Computed values

r²SCAN+rVV10 predicts that Ag on Cd's site in Mg3CdTe4 (space group P-43m) (an ordered alloy) has a dNN(Ag–Te) at q = 0 of 2.76 Å and a silver displacement from the lattice site in the 0 charge state of 0.06 Å.